{"compound": "MgCuSi (magnesium copper silicide)", "space_group": "No. 62", "method": "r2SCAN", "total magnetic moment per atom [μ_B/atom]": 0.0}
{"compound": "Hg3AsS4Br", "space_group": "No. 186", "method": "r2SCAN", "total magnetic moment per atom [μ_B/atom]": 0.0}